We ran r2SCAN meta-GGA on Ba$_{24}$PoTe$_{15}$O$_{72}$ (P3m1) and found that its formation energy is -2.16 eV/atom.
When MgP2 (C2/c) is calculated with the study of doping limits (r²SCAN, against HSE06's band edges), the p-type doping limit above the valence-band top is -0.45 eV.
When NaMgP (P4/nmm) is calculated with r²SCAN+rVV10, the density is 2.06 g/cm³, the energy above competing phases is -102 meV/atom and the cohesive energy is 2.92 eV/atom.
When Cs3Cu4Hg(SO4)8 (P1) is calculated with r²SCAN+U, the density is 3.83 g/cm³ and the energy above competing phases is 66 meV/atom.
We ran r2SCAN meta-GGA on CaTi$_4$Rh$_5$ (P4/mmm) and found that its bulk modulus is 145 GPa.
When Sr7ScRh8Te8O48 (C2) is calculated with r2SCAN meta-GGA, the density is 5.53 g/cm³, the energy above competing phases is 26 meV/atom and the cohesive energy is 4.61 eV/atom.
When Bi$_3$Nb$_{12}$WO$_{36}$ (P1) is calculated with r2SCAN meta-GGA, the shear modulus is 61 GPa and the Young's modulus is 146 GPa.
When the (101) facet of La$_4$YTe$_7$ (C2/m) is calculated with r²SCAN+rVV10, the surface energy is 0.56 J/m2.
When Mg$_3$ZnV$_{16}$O$_{36}$ (P1) is calculated with r²SCAN+U (remark: the magnetic order is undecided), the largest atomic moment is 0.72 μB and the magnetisation is 0.00 T.
When the (110) surface of Mg2CoTa2O8 (C2/c) (on: anion) is calculated with r²SCAN+U, the adsorption energy of H on an anion is -0.09 eV.
When DyZnAsO (P4/nmm) is calculated with r²SCAN, without spin-orbit coupling, averaged at 300 K, over all directions, the mean hole mass is 0.40 mₑ.
When the (010) facet of Na$_2$SbBr$_5$ (C2) is calculated with r²SCAN+rVV10, the surface energy is 0.19 J/m2.
We ran r2SCAN meta-GGA on the (110) facet of Nb$_5$Ge (Cmmm) and found that its surface energy is 2.19 J/m2.
We ran r²SCAN+U on Ca$_8$La$_8$Mn$_7$Fe$_8$VO$_{48}$ (P1) and found that its largest atomic moment is 3.93 μB, its magnetisation is 0.77 T and its lead of parallel spins over the best other order is -5 meV per magnetic atom.
When Nb$_2$Se$_9$ (P-1) is calculated with HSE06 hybrid DFT, the calculated least direct gap is 1.52 eV.
When PtGe2 (Pnnm) is calculated with HSE06 hybrid DFT, the calculated band gap is 0.00 eV. In the lab, it shows a band gap of 0 eV (metallic, no gap).
When V$_5$O$_{12}$ (P2$_1$/c) (element: V) is calculated with PBEsol+U+V (U and V by linear response), the largest moment of an atom by PBEsol+U+V is 0.76 μB.
We ran r2SCAN meta-GGA on the (001) facet of Mg$_2$AlO$_2$(BO$_3$) (Pbam) and found that its surface energy is 1.23 J/m2.
When the (10-10) surface of NiAs-type TiSb (P63/mmc) is calculated with r2SCAN meta-GGA, the adsorption energy of whole H2 in r2SCAN is -0.37 eV.
We ran r²SCAN, with faces that a learned potential relaxed and DFT didn't on LaHfSbO$_6$ (P312) (face: (0 0 1)) and found that its formation energy of a 5 nm particle, from slabs that a learned potential relaxed and DFT didn't is -2.811 eV per atom.
We ran the study of a defect (r²SCAN+rVV10, against HSE06's band edges) on Li at an interstitial site ($\mathrm{Li_{i}}$) in alacranite (As$_8$S$_9$) and found that its defect's formation energy in mid-gap, under the growth that favours it is 0.72 eV and its interstitial's formation energy in mid-gap, from its element is -1.61 eV.
When RbNaTe$_5$ (Cm) is calculated with r²SCAN+rVV10, the net magnetic moment is 0.00 μB/atom.
We ran r²SCAN+rVV10 on the (211) surface of Cu4GeP8 (I41/a) and found that its surface energy is 1.09 J/m2.
When CuMg$_2$GaS$_4$ (I-42m) is calculated with r2SCAN meta-GGA, the mean electron effective mass is 0.26 m_e.